First-principles data

| compound | system | functional | remark | log10 of the rate constant of the reaction from the adsorbed state in s⁻¹ (250 °C) |
|---|---|---|---|---|
| amorphous HfO2 with 6.7 OH per nm² | reaction O-[C6H12BO2]* + Hf(NMe2)4 → O-Hf(NMe2)3* + [C6H12BO2]NMe2 (Hf(NMe2)4 = tetrakis(dimethylamido)hafnium) at a full inhibitor layer of pinacolborane (bound by HBpin + H* → BC6H12O2* + H2; 3.3 per nm²), 1.19 nm² cell, gas at 10 Pa | transition-state theory on HSE06-D3(BJ)//r2SCAN+rVV10 | not checked against measurements; from a constrained structure, not a true saddle; one patch of a glass that a learned potential made; with estimated vibrations | -61.0 |